First-principles data

- GaAl3P4 (P-43m), Ca on Al's site, an ordered alloy: HSE (remark: not converged with the cell's size; not checked against measurements) zero-phonon line for electron capture in charge state 0 1.88 eV, relaxation energy E$_{rel}$ (electron capture, initial charge 0) 0.29 eV, avg. phonon energy (e⁻ capture at q = 0) 34 meV, lower bound on the Huang–Rhys factor S for electron capture in charge state 0 8.5, configuration-coordinate crossing-point barrier for electron capture by the 0 charge state 2.18 eV, emission peak energy for radiative electron capture in charge state 0 1.59 eV
- titanium disilicide (Cmcm), silver diffusion via vacancies, on the Ti site, paired with a V_Ti, axes a < c < b: optB86b-vdW on r2SCAN geometries (remark: not checked against measurements; an upper bound; activation energies built on it missed their lab check) E$_{m}$ along [001] 4.15 eV, upper limit of the migration energy within the (010) plane 5.20 eV, peak energy of the highest impurity–vacancy exchange step, measured from the most strongly bound impurity–vacancy pair 3.04 eV
- magnesium oxide, $\mathrm{Sc_{Mg}}$-$\mathrm{F_{O}}$ pair, charge +1, spin 1/2, about C2v symmetry, nucleus: Sc with 5 O at 2.12 to 2.20 Å and 1 F at 2.26 Å, part of the defect and with the most spin: r2SCAN on HSE06 geometries (remark: not checked against measurements; the sign means little, as η is near 1) e²qQ/h of ⁴⁵Sc -14.4 MHz
- clean Al(111) surface, Cl atom (bonded to Al of the surface; one of 2 alike) of the adsorbed product of the step SiH2Cl* → SiH2* + Cl* (earlier: SiH2Cl2 dissociates at its bond to Cl), adsorbed at a surface density of 0.91 × 10¹⁴ per cm²: RPBE ΔSCF on r2SCAN+rVV10 geometries (remark: its lab check passed, but had no case like this; the product may have lower forms) Cl 2p3/2 binding energy (referenced to the Fermi level, calibrated to one measured line) 198.11 eV